[DFT (PBEsol)] C (Fd-3m, no. 227), sheared along [110] on (001), cell otherwise free to relax: true shear stress (at 1.4% shear strain) = 8.05 GPa, true shear stress (at 3.5% shear strain) = 20.0 GPa, true shear stress (at 7% shear strain) = 39.4 GPa, true shear stress (at 10.5% shear strain) = 57.7 GPa, true shear stress (at 14% shear strain) = 74.0 GPa, true shear stress (at 17.5% shear strain) = 87.7 GPa